According to PBE+rVV10L, PdNi3Ge2Si2 in No. 6 has a density of states within about 0.2 eV of the Fermi energy of 0.287 states/eV per atom.
According to r²SCAN, Mn6FeNi in No. 200 (remark: doubtful: the average over energy may be far from the value at the Fermi level itself, and can even change the other way) has a density of states within about 0.2 eV of the Fermi energy of 1.282 states/eV per atom.
At the WC level, Tl (thallium) in No. 194 shows a density of states within about 0.2 eV of the Fermi energy of 0.410 states/eV per atom, a directionally averaged bare plasma frequency of 7.751 eV, a Drude ħω_p (ab-plane component) of 7.250 eV, a c-axis Drude plasma frequency of 8.667 eV, an orientationally averaged ρλ figure of merit of 10.86 10⁻¹⁶ Ω m² and a resistivity–mean free path product in the basal plane of 12.43 10⁻¹⁶ Ω m².
At the PW91 level, Co2Ni2GeSi3 in Pm (on the lattice of Ir2Ni2GeSi3) shows a density of states within about 0.2 eV of the Fermi energy of 0.415 states/eV per atom.
At the LDA (VWN) level, TlSe (thallium monoselenide) in No. 221 shows a density of states within about 0.2 eV of the Fermi energy of 0.930 states/eV per atom and an average electron speed at the Fermi level of 5.000 10⁵ m/s.
According to PBE, MnP-type nickel germanide has a density of states within about 0.2 eV of the Fermi energy of 0.274 states/eV per atom.
At the PBE level, SeMoO6 in No. 38 shows a density of states within about 0.2 eV of the Fermi energy of 0.263 states/eV per atom.
According to PBEsol, In2Ag3Bi2 in C2/m has a density of states within about 0.2 eV of the Fermi energy of 0.401 states/eV per atom.
According to r²SCAN, Ag4SbAs in No. 99 (+3% uniaxial strain along [100], other dimensions held) has a density of states within about 0.2 eV of the Fermi energy of 0.418 states/eV per atom.
According to PBEsol, HfSc3N4 in No. 221 has a density of states within about 0.2 eV of the Fermi energy of 0.144 states/eV per atom, an isotropic shear modulus μ (Hill approximation) of 185.8 GPa, an E_Hill of 442.6 GPa, an elastic constant C11 of 510.7 GPa, an elastic constant C12 of 102.9 GPa and an elastic constant C44 of 174.6 GPa.
According to PBE, Mn3C (trimanganese carbide) in No. 63 (at 6 GPa) (remark: doubtful) has a density of states within about 0.2 eV of the Fermi energy of 1.081 states/eV per atom.
At the LDA level, VSnS4 in P2/m (-3% biaxial strain in the (100) plane) shows a density of states within about 0.2 eV of the Fermi energy of 0.476 states/eV per atom, a DOS spin polarization near EF of 42.72 % and a largest atomic spin magnetic moment of 0.742 μ_B.
At the LDA level, α-WB in I41/amd shows a density of states within about 0.2 eV of the Fermi energy of 0.301 states/eV per atom.
At the PBE level, Al2WMo in No. 12 (-2% biaxial strain in the (001) plane) shows a density of states within about 0.2 eV of the Fermi energy of 0.543 states/eV per atom and an average electron speed at the Fermi level of 6.543 10⁵ m/s.
At the PBE level, LiAg3 in No. 139 (+1.5% biaxial strain in the (001) plane) shows a density of states within about 0.2 eV of the Fermi energy of 0.290 states/eV per atom, an average electron speed at the Fermi level of 10.83 10⁵ m/s, an energy relative to the unstrained structure of 0.340 meV atom⁻¹ and a mean in-plane stress (negative in compression) of 0.737 GPa.
According to SCAN, Mn2OTe in No. 166 (remark: doubtful) has a density of states within about 0.2 eV of the Fermi energy of 0.147 states/eV per atom.
At the PBE level, La2RuAlO6 in No. 148 (-1.5% uniaxial strain along [0001]) shows a density of states within about 0.2 eV of the Fermi energy of 0.467 states/eV per atom, a DOS spin polarization near EF of -93.59 %, a largest atomic spin magnetic moment of 0.737 μ_B, an energy relative to the unstrained structure of 1.588 meV atom⁻¹ and a stress along the uniaxial loading direction (positive for tension) of -2.699 GPa.
At the LDA (VWN) level, rock-salt indium monoselenide shows a density of states within about 0.2 eV of the Fermi energy of 0.491 states/eV per atom and an average electron speed at the Fermi level of 8.632 10⁵ m/s.
According to PBEsol, Zr2CN in R-3m (-2.25% uniaxial strain along [11-20], other dimensions held) has a density of states within about 0.2 eV of the Fermi energy of 0.249 states/eV per atom, an average electron speed at the Fermi level of 8.259 10⁵ m/s, an energy relative to the unstrained structure of 10.14 meV atom⁻¹ and a stress along the uniaxial loading direction (positive for tension) of -11.79 GPa.
According to r²SCAN, BaSrTi2Se6 in P4/mmm (remark: doubtful) has a density of states within about 0.2 eV of the Fermi energy of 0.275 states/eV per atom.
According to LDA, InSnTe2 in No. 123 (+0.5% biaxial strain in the (001) plane) has a density of states within about 0.2 eV of the Fermi energy of 0.416 states/eV per atom, an average electron speed at the Fermi level of 6.195 10⁵ m/s, an energy relative to the unstrained structure of 0.291 meV atom⁻¹ and a mean in-plane stress (negative in compression) of 0.542 GPa.
At the WC level, SnSi2 in No. 74 (+4.5% shear strain between [100] and [001]) shows a density of states within about 0.2 eV of the Fermi energy of 0.151 states/eV per atom.
According to r²SCAN, K4Cd2CS2 in No. 123 (at 0.5 GPa) has a density of states within about 0.2 eV of the Fermi energy of 0.455 states/eV per atom.
According to revPBE, YHf2Zr in No. 25 (+2.4% uniaxial strain along [001]) has a density of states within about 0.2 eV of the Fermi energy of 0.905 states/eV per atom, an average electron speed at the Fermi level of 2.692 10⁵ m/s, an energy relative to the unstrained structure of 4.692 meV atom⁻¹ and a stress along the uniaxial loading direction (positive for tension) of 2.456 GPa.
At the PBEsol level, C15 ZrFe2 in Fd-3m (remark: doubtful) shows a density of states within about 0.2 eV of the Fermi energy of 0.880 states/eV per atom.
At the AM05 level, SrCaW2Se6 in No. 123 (remark: doubtful) shows a density of states within about 0.2 eV of the Fermi energy of 0.405 states/eV per atom.
At the PBE level, Pb2HfNbO6 in Pmm2 shows a density of states within about 0.2 eV of the Fermi energy of 0.349 states/eV per atom.
According to PBEsol+D3(BJ), InGaNSb in Pmm2 has a density of states within about 0.2 eV of the Fermi energy of 0.276 states/eV per atom and an average electron speed at the Fermi level of 7.679 10⁵ m/s.
At the LDA level, Pt3Zn3Ge2 in No. 6 shows a density of states within about 0.2 eV of the Fermi energy of 0.321 states/eV per atom.
According to r²SCAN, PbGe3 in No. 156 (on the lattice of SnGe3) has a density of states within about 0.2 eV of the Fermi energy of 0.125 states/eV per atom.
At the LDA level, Hf3Zr3C2N2 in No. 6 (-0.8% biaxial strain in the (010) plane) shows a density of states within about 0.2 eV of the Fermi energy of 0.602 states/eV per atom, an energy relative to the unstrained structure of 2.533 meV atom⁻¹ and a mean in-plane stress (negative in compression) of -3.552 GPa.
At the r²SCAN level, WMoAgAl5 in P4/mmm (+3.6% biaxial strain in the (100) plane) shows a density of states within about 0.2 eV of the Fermi energy of 0.179 states/eV per atom, an energy relative to the unstrained structure of 26.89 meV atom⁻¹ and a mean in-plane stress (negative in compression) of 7.312 GPa.